First-principles data

monoclinic HfZrO₄ (001) [ferroelectric hafnia (100)] grown on monoclinic BiVO₄ (010) by r2SCAN+rVV10 → work of separation (WoS) 2.32 J m-2, minimum distance across the interface d_min 2.22 Å, interface dipole Δ -0.0993 eV
Al (110) grown on YVO₄ (100) by r2SCAN+rVV10 (remark: this method failed a lab check: work of separation) → work of separation (WoS) 0.823 J m-2
Pt (111) grown on LaPb₃ (110) by r2SCAN+rVV10 → work of separation (WoS) 2.99 J m-2, minimum distance across the interface d_min 2.73 Å, contact potential difference (CPD) 2.54 eV
Ge₂Sb₂Te₅ (0001) grown on SrS₂ (100) by r2SCAN+rVV10 → work of separation (WoS) 0.414 J m-2, minimum distance across the interface d_min 3.29 Å, interface dipole Δ 0.139 eV